{"formula": "bare wurtzite ZnO(10-10)", "case": "Hf atom (in Cl3Hf; bonded to 3 Cl, and to 2 O of the surface) of the adsorbed product of the step HfCl4 → HfCl3* + Cl*, coverage 0.75 per nm²", "xc": "HSE06 ΔSCF on r2SCAN+rVV10 geometries", "remark": "not checked against measurements; the product may have lower forms; less sure, as electrons probably drifted into a level that the hole pulls down; less sure for a transition metal in a compound", "ΔBE(Hf 4f7/2) vs. gas-phase HfCl₄ (reference Hf bonded to 4 Cl) [eV]": -1.55}
{"formula": "a-InGaZnO (In:Ga:Zn = 3:1:1)", "case": "O atom (neighbours Zn at 1.94 Å (which has 4 O), In at 2.01 Å (5 O), In at 2.10 Å (6 O), Zn at 2.19 Å (4 O); 2.2 Å from the defect) at an O vacancy (charge +2; the missing O was bonded to 2 In, 1 Ga and 1 Zn; nearest metals Zn at 2.1 Å, In at 2.4 Å, Ga at 2.5 Å, In at 2.7 Å and Zn at 3.3 Å)", "xc": "r2SCAN with a full core hole", "remark": "such values missed their lab check; a learned potential made the glass; includes a lasting rearrangement of the glass", "O K-edge XAS onset shift vs. the same atom in the defect-free structure [eV]": 0.20, "change in oxygen K-edge X-ray absorption centroid energy from that of the same atom without the defect [eV]": -0.02}